DFT results

Q: What does HSE06 give for a neutral Al vacancy (next to 5 Al, 8 Cu and 1 Ti) in TiCu7Al5 (space group C2) (26-atom cell)?
A: The N(E) within ~0.4 eV of E_F is 0.329 states/eV per atom.

Task: estimate the MS-B86bl result for tetragonal Pd1 Se1 (space group P42/mmc).
Answer: N(E) within ~0.4 eV of E_F 0.449 states/eV per atom

Task: estimate the PBEsol result for a Sn atom occupying an In lattice site (5-fold site) in orthorhombic ordered BaMg2In1.5Ga0.5 (space group C222) (substituted fraction x = 1/9).
Answer: N(E) within ~0.4 eV of E_F 0.591 states/eV per atom

Q: What does r²SCAN give for the neutral Te vacancy (site 4 of 4) in monoclinic In5 Te8 Zn1 (space group C2) (28-site supercell)?
A: The N(E) within ~0.4 eV of E_F is 0.070 states/eV per atom.

Task: estimate the HSE06 result for tetragonal Al1 Au2 Ca1 Ga1 (space group P4/nmm).
Answer: N(E) within ~0.4 eV of E_F 0.343 states/eV per atom

Q: What does r²SCAN give for orthorhombic Ir1 Pt2 Ru3 Sn3 Ti3 (space group Imm2)?
A: The N(E) within ~0.4 eV of E_F is 0.319 states/eV per atom, the shear modulus (VRH average) is 88.56 GPa, the Young's modulus (Voigt–Reuss–Hill average) is 233.4 GPa, the mixing enthalpy with respect to I-4m2 TiRuIrSn and I-4m2 TiRuPtSn is -3.181 meV/atom, the polycrystalline Poisson's ratio ν (Hill average) is 0.318 and the v_L (polycrystal) is 5.228 km/s.

Q: What does r2SCAN+D3(BJ)+SOC give for a Zr atom occupying an Y lattice site (20-fold site) in rhombohedral Ag2 Al7 Y3 (space group R-3m) (Zr doping level: 16.7%)?
A: The N(E) within ~0.4 eV of E_F is 0.326 states/eV per atom.

Task: estimate the rMS-RPBEl result for cubic Ba4 Sb3 (space group I-43d).
Answer: N(E) within ~0.4 eV of E_F 0.950 states/eV per atom

Task: estimate the rev-vdW-DF2 result for a Se atom occupying a Pt lattice site in rhombohedral Pt1 Te1 (space group R-3m) (substituted fraction x = 1/14).
Answer: N(E) within ~0.4 eV of E_F 0.474 states/eV per atom

Q: What does HSE06 give for rhombohedral Ca4 In3 (space group R-3)?
A: The N(E) within ~0.4 eV of E_F is 0.397 states/eV per atom.

Task: estimate the rVV10 result for tetragonal As1 S1 U1 (space group I4/mmm).
Answer: N(E) within ~0.4 eV of E_F 1.505 states/eV per atom, spin polarization near the Fermi level 71.14 % and maximum local spin moment 1.851 μ_B
Measurements on As1 S1 U1 (P4/nmm) find an ordered moment of 1.14 μB (for U, neutron diffraction).

Q: What does HSE12s give for the neutral Se vacancy (site 1 of 2) in monoclinic ordered InTe0.375Se0.25S0.375 (space group Cm) (48-site supercell)?
A: The N(E) within ~0.4 eV of E_F is 0.258 states/eV per atom.

Q: What does HSE06 give for a Ga atom occupying a Zn lattice site in trigonal As2 Au1 La1 Zn1 (space group P3m1) (substituted fraction x = 1/9)?
A: The N(E) within ~0.4 eV of E_F is 0.106 states/eV per atom.

Q: What does rMS-RPBEl give for orthorhombic S1 Ta3 Te1 (space group Cmcm)?
A: The N(E) within ~0.4 eV of E_F is 0.601 states/eV per atom.

Q: What does LDA give for trigonal Co1 Ge1 Ti1 (space group P31m)?
A: The N(E) within ~0.4 eV of E_F is 0.800 states/eV per atom, the spin polarization near the Fermi level is 1.78 % and the maximum local spin moment is 0.118 μ_B.

Q: What does rVV10 give for monoclinic Sb8 Te3 (space group C2/m)?
A: The N(E) within ~0.4 eV of E_F is 0.205 states/eV per atom.

Task: estimate the r²SCAN result for a neutral Pd vacancy in La3Pd (space group Cmcm) (24-atom cell).
Answer: N(E) within ~0.4 eV of E_F 1.330 states/eV per atom

Q: What does r2SCAN+SOC give for a Se atom occupying a W lattice site in monoclinic As2 W1 (space group C2/m) (substituted fraction x = 1/12)?
A: The N(E) within ~0.4 eV of E_F is 0.362 states/eV per atom.

Q: What does r²SCAN give for an Al atom occupying a Ti lattice site in Cr3Si-type Ti3Pt (substituted fraction x = 1/24)?
A: The N(E) within ~0.4 eV of E_F is 1.100 states/eV per atom.

Task: estimate the r²SCAN result for a Mg atom occupying a Sc lattice site (12-fold site) in monoclinic Pd4 Sc5 Si6 (space group C2/m) (substituted fraction x = 1/10).
Answer: N(E) within ~0.4 eV of E_F 0.324 states/eV per atom

Task: estimate the r²SCAN result for Zn substituting for V in Y2V2O7 (space group Fd-3m) (1 in 8).
Answer: N(E) within ~0.4 eV of E_F 0.190 states/eV per atom, spin polarization near the Fermi level 99.86 %, M_tot per cell 5 μ_B and maximum local spin moment 0.833 μ_B

Task: estimate the HSEsol result for the neutral Nb vacancy (site 3 of 3) in hexagonal N6 Nb5 Zr1 (space group P-6m2) (48-site supercell).
Answer: N(E) within ~0.4 eV of E_F 0.206 states/eV per atom

Q: What does HSE06 give for the neutral Si vacancy in tetragonal As1 Si2 Sr5 (space group I4/mcm) (32-site supercell)?
A: The N(E) within ~0.4 eV of E_F is 0.333 states/eV per atom.

Q: What does r2SCAN+SOC give for a neutral W-on-Ta antisite (next to 1 Nb, 3 Ta and 4 W) in Ta3Nb2W5 (space group P2/m) (40-atom cell)?
A: The N(E) within ~0.4 eV of E_F is 0.734 states/eV per atom.

Task: estimate the r2SCAN+rVV10 result for tetragonal Au3 Ga4 Pd1 Y2 (space group P-4m2).
Answer: N(E) within ~0.4 eV of E_F 0.431 states/eV per atom

Q: What does HSE06 give for tetragonal ordered Hf2Mo0.5W0.5Si2 (space group P4/m)?
A: The N(E) within ~0.4 eV of E_F is 0.255 states/eV per atom, the shear modulus (VRH average) is 99.59 GPa, the Young's modulus (Voigt–Reuss–Hill average) is 254.2 GPa, the polycrystalline Poisson's ratio ν (Hill average) is 0.276, the v_L (polycrystal) is 5.387 km/s and the transverse sound velocity v_t of the polycrystalline aggregate is 2.995 km/s.

Q: What does PBEsol give for a neutral Al interstitial in tetragonal Ag12 Al1 Mg3 (space group P4/mmm) (32-site supercell) (remark: doubtful)?
A: The N(E) within ~0.4 eV of E_F is 0.311 states/eV per atom.

Task: estimate the HSE06 result for Mg3ScZr2 (space group C2/m).
Answer: N(E) within ~0.4 eV of E_F 0.722 states/eV per atom

Task: estimate the r2SCAN-L result for an Au atom occupying a Pt lattice site (site 1 of 2) in D024 TiPt3 (space group P63/mmc) (Au doping level: 8.33%).
Answer: N(E) within ~0.4 eV of E_F 0.627 states/eV per atom

Q: What does r²SCAN give for the neutral P vacancy in trigonal La3 P2 S1 (space group P-3m1) (54-site supercell)?
A: The N(E) within ~0.4 eV of E_F is 0.374 states/eV per atom.

Task: estimate the PBEsol result for the neutral Sn vacancy (site 1 of 3) in tetragonal Au3 Ba2 Ge1 Sn4 (space group P-4m2) (30-site supercell).
Answer: N(E) within ~0.4 eV of E_F 0.389 states/eV per atom

Q: What does PBEsol give for monoclinic ordered Ba1.5Sr0.25Ca1.25Mg (space group C2/m)?
A: The N(E) within ~0.4 eV of E_F is 1.229 states/eV per atom and the mixing enthalpy with respect to Immm Ba3Sr3Mg2 and Immm Ba3Ca3Mg2 is -0.400 meV/atom.